DFT results

With r2SCAN, we obtain for Cs4H4S2TeSe (#8) a highest zone-centre vibration of the computed cell of 2656 cm⁻¹ and an energy of mixing from Cs2H2SSe and Cs2H2STe in the Pm structure of 1.442 meV/atom.

Calculations on MnCo2In3 (#123) with SevenNet-l3i5 (machine-learned potential) (remark: doubtful: it relaxed to a cell whose proportions differ from the given one's by over 8%) yield a highest zone-centre vibration of the computed cell of 200.3 cm⁻¹.

Calculations on TiGeO4 (#119) (superlattice with a 1 + 1 repeat) with PBEsol yield a highest zone-centre vibration of the computed cell of 743.3 cm⁻¹.

With LDA, we obtain for ordered Ge0.25Si0.75 (#12) a highest zone-centre vibration of the computed cell of 510.1 cm⁻¹.

With r2SCAN, we obtain for TaNb2Sn3Se6 (#189) a highest zone-centre vibration of the computed cell of 312.9 cm⁻¹.

Calculations on MgZnSeTe (#9) with PBEsol yield a highest zone-centre vibration of the computed cell of 284.6 cm⁻¹, an energy of mixing from Zn2SeTe and Mg2SeTe in the I-42d structure of 11.30 meV/atom and a hole mass (harmonic mean over directions) of 0.341 m_e.

Calculations on Cs2CaS2 (#72) with optB88-vdW yield a highest zone-centre vibration of the computed cell of 314.1 cm⁻¹.

Calculations on ZnGa2SiAs2P2 (#42) with PBEsol yield a highest zone-centre vibration of the computed cell of 446.3 cm⁻¹ and an energy of mixing from ZnGa2SiAs4 and ZnGa2SiP4 in the I-42m structure of 7.921 meV/atom.

Calculations on LuOF (R-3m) with PBEsol yield a highest zone-centre vibration of the computed cell of 574.3 cm⁻¹.

With HSE06, we obtain for Ba4AsBr2Cl3 (#44) a highest zone-centre vibration of the computed cell of 162.6 cm⁻¹ and an energy of mixing from Ba4AsBr5 and Ba4AsCl5 in the Immm structure of 7.202 meV/atom.

With SevenNet-l3i5 (machine-learned potential), we obtain for NbCo5 (#65) a highest zone-centre vibration of the computed cell of 260.9 cm⁻¹.

Calculations on FrAuS (Cmcm) with r2SCAN+D3(BJ) yield a highest zone-centre vibration of the computed cell of 336.1 cm⁻¹.